{"compound": "a single N adatom on Rh(100)", "method": "GGA-PBEsol", "remark": "not checked against measurements", "adsorption energy from the free atom (negative if bound) [eV]": -6.252}